Computed values

Task: estimate the r2SCAN + SOC result for triclinic C9H10N4O2S [P-1].
Answer: energy separation of the spin-split valence bands 0.00 meV, spin-splitting coefficient αVB 0.00 eV Å, SOC-induced conduction-band spin splitting 0.00 meV and conduction band spin splitting parameter αc 0.00 eV Å